{"formula": "(2×2)-O/Ru(0001) (0.25 ML, hcp hollow)", "case": "F atom (bonded to Ru of the surface) of reacted NF3 (split into FN (on Ru) and 2 × F (on Ru)), θ = 0.99 nm⁻²", "xc": "r²SCAN on r²SCAN+rVV10 geometries", "remark": "other products may be lower", "net Bader charge of the fluorine atom in the ground state [e]": -0.58, "Bader charge of F with the core hole (hole charge included) [e]": 0.01, "Bader electrons gained by the adsorbate upon core-hole creation (overestimates the charge transfer)": 0.45}
{"formula": "pristine tungsten (110) substrate", "case": "F atom (bonded to 2 W of the surface) of the adsorbed product of the step MoF6 → MoF5* + F*, θ = 0.88 nm⁻²", "xc": "r²SCAN on r²SCAN+rVV10 geometries", "remark": "the product may have lower forms", "net Bader charge of the fluorine atom in the ground state [e]": -0.71, "Bader charge of F with the core hole (hole charge included) [e]": -0.06, "Bader electrons gained by the adsorbate upon core-hole creation (overestimates the charge transfer)": 0.41}
{"formula": "alpha-quartz silicon(IV) oxide", "case": "F_{i}–C_{O} pair, charge -1, atom: F with 1 C at 1.46 Å, part of the defect", "xc": "r²SCAN", "net Bader charge on F in the ground state [e]": -0.68}
{"formula": "gaseous hexafluoroethane (C2F6)", "case": "F atom (bonded to C; one of 6 alike), isolated molecule", "xc": "r²SCAN on r²SCAN+rVV10 geometries", "net Bader charge of the fluorine atom in the ground state [e]": -0.65, "Bader charge of F with the core hole (hole charge included) [e]": 0.09}